First-principles data

WC gives Sc2MoO6 (space group I-42m, #121) a mean atomic volume of 12.0 A^3/atom.
LAK gives Lu4Sn3GeO14 (space group R-3m, #166) (remark: doubtful: it includes the strain energy of another functional's geometry) an enthalpy of formation of -2.90 eV per atom.
MN12-SX gives K2MgCl2I2 (space group I4/mmm, #139) (at a pressure of 2 GPa) a strong-absorption edge at α = 10 × 10⁴ cm⁻¹ of 6.351 eV, a 589 nm reflectivity of 8.450 %, a refractive index at a wavelength of 589 nm of 1.820, an imaginary refractive index (589 nm) of 0.000, a refractive index at a wavelength of 193 nm of 2.433 and an imaginary refractive index (193 nm) of 0.170.
r2SCAN-L predicts that CaLiSeF (space group P4/nmm, #129) has a mean atomic volume of 16.8 A^3/atom.
DFT-PBEsol gives Zr2WMo (space group P4mm, #99) a mean atomic volume of 18.4 A^3/atom.
TPSS predicts that Pb6Si3C (space group R3m, #160) has a density of states within about 0.2 eV of the Fermi energy of 0.244 states/eV per atom.
DFT-PBEsol predicts that Zr3GaN (space group Cmcm, #63) (-1% [001] uniaxial strain) has a mean atomic volume of 16.7 A^3/atom.
rev-vdW-DF2 gives C10H8Br2Cl2N2Pt (space group P-1) an effective mass of electrons of 3.13 mₑ.